{"formula": "Hf₅CrN₆", "sg": "No. 123", "xc": "MACE-MPA-0 (machine-learned potential)", "ΔEf [eV per atom]": -1.58}
{"formula": "CrMoC₂", "sg": "No. 123", "xc": "DFT-r2SCAN", "ΔEf [eV per atom]": 0.04}
{"formula": "Pt₃Pd₃Si₂", "sg": "No. 47", "xc": "DFT-PBE", "ΔEf [eV per atom]": -0.39}
{"formula": "CdSnZnO₃", "sg": "No. 99", "xc": "rev-vdW-DF2", "ΔEf [eV per atom]": -1.12}
{"formula": "Ga₇As₂Sb₅", "sg": "No. 160", "xc": "DFT-PBE", "ΔEf [eV per atom]": -0.19}
{"formula": "Ga3N2As", "sg": "P63mc", "xc": "SevenNet-l3i5 (machine-learned potential)", "ΔEf [eV per atom]": -0.13}
{"formula": "Ge2Ga2Te5", "sg": "Cm", "xc": "DFT-PBE", "ΔEf [eV per atom]": -0.10}
{"formula": "SnTa₄C₃Ge₂", "sg": "No. 156", "xc": "DFT-PBEsol", "ΔEf [eV per atom]": 0.34}
{"formula": "BaCaNb2O6", "sg": "P4/mmm", "xc": "DFT-PBE", "remark": "doubtful: it includes the strain energy of another functional's geometry", "ΔEf [eV per atom]": -2.76}
{"formula": "Zr₃TaSe₈", "sg": "No. 10", "xc": "DFT-PBE", "remark": "doubtful: it includes the strain energy of another functional's geometry", "ΔEf [eV per atom]": -1.21}
{"formula": "KMgBi", "sg": "No. 129", "xc": "SevenNet-0 (machine-learned potential)", "ΔEf [eV per atom]": -0.48}
{"formula": "MgPbSe₂", "sg": "No. 166", "xc": "DFT-PBEsol", "ΔEf [eV per atom]": -0.87}